First-principles data

Crystal, Symmetry, Case, Method, Result
Pd5AuBi4, Immm, at 2 GPa, DFT (PBEsol), DOS within ~0.2 eV of EF 0.443 states/eV per atom
tetragonal Au2Pt9Cr, P4/mmm, lattice parameters set to CrPt9Cu2 values, HISS, net spin moment 0.47 μB per atom
Ti2HfVN4, R3m, -, MACE-MPA-0 (machine-learned potential), mean atomic volume 9.9 Å3/atom
TaNbIr10, C2/m, -, DFT (PBEsol), mean atomic volume 14.5 Å3/atom
monoclinic W2NbTiC3, Cm, -, mBEEF, DOS within ~0.2 eV of EF 0.281 states/eV per atom
tetragonal La4PSe3, I4/mmm, -, DFT (PBEsol), mean atomic volume 27.1 Å3/atom
orthorhombic KCO2H, Cmcm, -1% biaxial strain parallel to (100), r2SCANh, optical reflectivity at a wavelength of 589 nm 4.304 %; index of refraction n for 589 nm light 1.524; extinction coefficient k at 589 nm 0.000; index of refraction n for 193 nm light 1.775; extinction coefficient k at 193 nm 0.009
PbZn2Se2Te, P3m1, -, DFT-LDA, effective mass of electrons 0.67 mₑ